First-principles data

## amorphous 1:1:2 indium-gallium-zinc oxide, O atom (bonded to 2 In and 1 Ga at 1.90 to 2.09 Å), quenched sample no. 4, free of defects
r2SCAN meta-GGA results
remark: such values missed their lab check; a learned potential made the glass
¹⁷O quadrupolar coupling constant C_Q: 5.18 MHz
quadrupolar asymmetry: 0.56

## CaCu5-type Cu₅Y
RPBE + Boltzmann transport results
remark: the same calculation in r2SCAN missed its lab check
electron-phonon resistivity at 373 K along [100]: 17.9 μΩ·cm
electrical resistivity due to phonon scattering at 373 K, current along c: 7.81 μΩ·cm
ρph,avg at 373 K (average over directions): 12.5 μΩ·cm

## the reaction Al(C2H5)(dmap)* → Al(dmap)* + C2H5* on Al-terminated θ-CuAl2(001), dmap: 1-dimethylamino-2-propoxide
RPBE//rev-vdW-DF2 results
forward barrier Ea,fwd, referenced to the adsorbed reactant: 0.73 eV

## Pca2₁ Hf₀.₅Zr₀.₅O₂ with 6.25% Ge on the cation sites, (111) layer biaxially strained by -2%, one Hf₁₅Zr₁₅Ge₂O₆₄ quasirandom cell, no configurational averaging
HSE06 on r²SCAN+rVV10 geometries results
remark: not checked against measurements
computed energy gap (counting any defect levels): 5.57 eV

## gaseous GeHEt2⁺, singlet, cation of: diethylhydridogermanium
ωB97X-D3(BJ) results
ZPE: 3.767 eV

## normal Si-Si bond near the interface between SiO₂ and Si₀.₇₅Ge₀.₂₅(001) strained to the Si lattice constant, 1.6 Å into the Si0.75Ge0.25 from interface 1, total charge 0, reaction: Si-Si + NH3 → Si-NH2 + H-Si
r2SCAN meta-GGA results
remark: one path at one site in one model; not checked against measurements
TS energy referenced to the separated reactants, neutral site and gas-phase NH₃: 2.73 eV
energy change from the isolated neutral site and gaseous NH₃ to the final state: 1.03 eV

## amorphous SiO2 with 4.1 OH per nm², reaction O-SiHMe(OEt)* + H2O → O-SiHMe(OH)* + EtOH (co-reactant's ligand exchange; following O-H* + SiHMe(OEt)2 → O-SiHMe(OEt)* + EtOH; the grafted Si is bonded to one O of the surface), 1.45 nm² cell
HSE06-D3(BJ)//r²SCAN+rVV10 results
remark: r2SCAN+rVV10 missed its lab check on barriers; one patch of a glass that a learned potential made
forward reaction barrier from the adsorbed state: 0.99 eV
energy of the transition state above the separated reactants: 0.52 eV
backward barrier from the adsorbed products: 0.75 eV

## 1,3-dimethylimidazol-2-ylidene adsorbed on bare Cu2O(111), coverage 0.81 per nm², reacted: C5H8N2O (with O from the surface, unbound)
rev-vdW-DF2//r²SCAN+rVV10 results
remark: other products may be lower
adsorption energy of the reacted state relative to the gas-phase molecule (negative if exothermic): -2.67 eV